At the ωB97M-V/SMD//B3LYP-D4 level, the second transition state in the aqueous cleavage of the Ti-O bond of Ti(OH)2F-OTi(OH)3 (a cluster model of TiO2) by HF (3 further explicit waters, etchant at 1 mol/L, a path on which the metal first binds the new group; at this point: Ti-O breaks) shows a WBI(Ti–O_leaving) of 0.06, an IAO net charge q(Ti) of the central atom of 1.46 e and an IAO atomic charge on the departing O atom of -0.70 e.
At the ωB97M-V/SMD//B3LYP-D4 level, the first intermediate in the aqueous cleavage of the Ti-O bond of Ti(OH)3-OTi(OH)3 (a cluster model of TiO2) by HO2⁻ (keeping its O-O bond) (3 further explicit waters, etchant at 1 mol/L, a path on which the metal first binds the new group; at this point: with the bond whole and a new group other than water on the metal) shows a WBI(Ti–O_leaving) of 1.19.